Calculated properties

When Ga3PAs2 in P3m1 is calculated with PBEsol, the volume per atom is 21.8 Å3/atom. When monoclinic SnSi₉C₂ in Cm is calculated with GFN1-xTB (tight binding), the volume per atom is 18.3 Å3/atom. We ran PBE on hexagonal NiCo₄Y in P-6m2 and found that its volume per atom is 13.7 Å3/atom. When tetragonal InBP₂ in P-4m2 (+1.5% equibiaxial strain in (001)) is calculated with r²SCAN, the volume per atom is 18.2 Å3/atom.